Calculated properties

crystal; symmetry; theory; remark; formation energy from the elements [eV atom⁻¹]; observed
AgCuHgPbTe4; I-4; PET-OMat-S (machine-learned potential); -; -0.12; -
Li2InGaS4; I-4; SCAN+rVV10; -; -1.19; -
orthorhombic sodium trisulfide (Na2S3); Fdd2; HSE06; -; -0.74; Na2S3 (phase not stated): formation enthalpy -103.4 kcal/mol (298 K)
cubic barium aluminum tantalate (Ba2AlTaO6); Fm-3m; HSE06; -; -3.11; -
orthorhombic ZrVNiSi3; Amm2; MACE-MPA-0 (machine-learned potential); -; -0.49; -
Mg2ScPt3; P4/mmm; PBEsol; -; -0.97; -
KGaS2; C2/c; PBEsol; -; -1.03; -
tetragonal RhNi2Sn; P4/mmm; HSE06; -; -0.35; -
cubic AuGa7; Fm-3m; HSE06; -; 0.02; -
tetragonal BaAuZnGa2; I-4m2; HSE06; -; -0.45; -
cubic ScMoCr4; F-43m; r2SCAN+rVV10; doubtful: it includes the strain energy of another functional's geometry; 0.25; -
tetragonal Au2CuAgIn8; I4/mmm; r2SCAN+SOC; -; -0.20; -
orthorhombic ordered Sn0.125Ge0.625Si0.25; Pmm2; PBEsol; -; 0.04; -
monoclinic ordered Ga0.75Al0.25Sb0.75As0.25; Cm; PBEsol; -; -0.16; -
rhombohedral B5P3AsSb; R3m; LDA; doubtful: it includes the strain energy of another functional's geometry; -0.11; -
Lu3CuAg2O6; C2/m; r2SCAN+rVV10; -; -2.52; -
WC-type ZrSe; P-6m2; rev-vdW-DF2; -; -1.43; -
monoclinic SrSn5Te6; C2/m; optB86b-vdW; doubtful: it includes the strain energy of another functional's geometry; -0.54; -
Zr3MoRu2; P4/mmm; r2SCAN; -; -0.46; -
monoclinic NbCdCl4; C2/m; HSE06+D3(BJ); -; -1.05; -
Cd2HgBeS4; R3m; TM; doubtful: it includes the strain energy of another functional's geometry; -0.49; -
orthorhombic ordered Mg0.5Zn0.5SiO3; I222; LDA; doubtful: it includes the strain energy of another functional's geometry; -2.81; -
CuPt7Ge2; Cm; r2SCAN; -; -0.24; -
PtGeTe; Pmn21; r2SCAN; -; -0.46; -